Within DFT (r2SCAN), the (001) surface of MgWMoN4 (P2/m) is found to have a work function φ of 7.01 eV. Within r2SCAN+D4, HfSc(001) (P4/nmm, no. 129) is found to have a work function φ of 3.36 eV. InTe3(100) (Im-3m, no. 229) was studied in r2SCAN+rVV10, where its work function φ equals 5.17 eV. Within DFT (r2SCAN), the (010) surface of Bi3Rh3O11 (Pmn21) is found to have a work function φ of 5.66 eV. Within DFT (r2SCAN), the (112) surface of BaSrLa2O4 (P4/mmm) is found to have a work function φ of 2.78 eV. Within DFT (r2SCAN), the (0001) surface of VPt3 (P63/mmc) is found to have a work function φ of 5.30 eV. CoFe5B2(111) (Pmmn, no. 59) was studied in DFT (r2SCAN), where its work function φ equals 4.98 eV. Al2MoHf3(12-32) (P-3m1, no. 164) was studied in DFT (r2SCAN), where its work function φ equals 3.77 eV.